Calculations on Pd2GeSi (Pmn21) with GGA-PBE yield a DOS within ~0.4 eV of EF of 0.265 states/eV per atom.
With GGA-PBEsol, we obtain for orthorhombic W2Ta2TiZr (Pmma) (superlattice period 1 + 1) a DOS within ~0.4 eV of EF of 0.732 states/eV per atom.
Calculations on hexagonal SnAuLu (P63mc) with LDA yield a DOS within ~0.4 eV of EF of 0.161 states/eV per atom.
With GGA-PBE, we obtain for Cr3Si-type PtMo3 a DOS within ~0.4 eV of EF of 1.026 states/eV per atom.